First-principles data

Q: What does DFT (LDA) give for the (010) facet of ZnP2 (zinc diphosphide) (No. 33) (5.1 Å film) (remark: doubtful)?
A: The work function is 5.09 eV.

Task: estimate the HSEsol result for Hf substituting for Ta (site 1 of 2) in Ta2WMoC4 (P3m1) (1 in 8).
Answer: density of states within about 0.4 eV of the Fermi level 0.364 states/eV per atom

Q: What does hybrid DFT (HSE06) give for orthorhombic calcium titanium trioxide?
A: The calculated band gap is 3.93 eV.
Experiment gives it a band gap of 3.6 eV (orthorhombic).

Q: What does DFT (r2SCAN) give for Sr4Pd3AuZn4 (No. 6)?
A: The density is 6.914 g/cm³, the mean distance to the nearest neighbour is 2.836 Å, the lattice constant a is 7.527 Å, the lattice constant b is 4.580 Å, the lattice constant c is 7.860 Å and the β of the conventional cell is 90.07 °.

Task: estimate the DFT (PBEsol) result for Ca(Sr) in LiSrBi (No. 62) (1 in 8).
Answer: substitution energy 0.14 eV

Task: estimate the r2SCAN+D3(BJ)-ATM result for Mg(Zn) (site 1 of 3) in ordered Cd0.625Zn0.375Se0.75Te0.25 (No. 160) (1 in 9) (remark: doubtful: it includes the strain energy of another functional's geometry).
Answer: substitution energy -1.38 eV

Task: estimate the r2SCAN+rVV10 result for neutral V(Cs) (next to 2 Cs, 6 Rb and 6 Sb) in Cs3Rb2CuSb2 (No. 166) (32-atom cell, from the pure elements) (remark: doubtful: it includes the strain energy of another functional's geometry).
Answer: defect formation energy 1.13 eV

Q: What does HSEsol give for the (101) facet of AuGaSe2 (No. 84) (8.8 Å film)?
A: The ionization energy is 6.54 eV.

Q: What does DFT (LDA) give for Al (aluminium) (No. 213)?
A: The density of states within about 0.4 eV of the Fermi level is 0.391 states/eV per atom.

Task: estimate the PET-MAD-S 1.6 (machine-learned potential) result for the (11-20) facet of Zr2Se (No. 194) (3.5 Å film).
Answer: surface energy 1.47 J/m2

Task: estimate the PET-MAD-S 1.6 (machine-learned potential) result for Y3CuAg2Al3 (P-62m).
Answer: shear modulus (Hill average) 41.53 GPa, Young's modulus (Hill average) 105.3 GPa, elastic constant C11 120.1 GPa, elastic constant C12 39.04 GPa, elastic constant C13 63.00 GPa and elastic constant C33 113.3 GPa

Q: What does hybrid DFT (HSE06) give for the (100) facet of InP (indium monophosphide) (No. 136) (7.2 Å film)?
A: The ionization energy is 5.65 eV.
In experiments on InP (F-43m), the ionisation energy is 5.65 eV ((100) face, cleaned and annealed surface, UV photoemission).